{"compound": "VSiC2", "space_group": "P3m1", "system": "+1.6% biaxial strain in the (0001) plane", "method": "PET-OMAD-S (machine-learned potential)", "strain energy per atom [meV atom⁻¹]": 6.902, "average in-plane normal stress (+ tensile, − compressive) [GPa]": 6.264}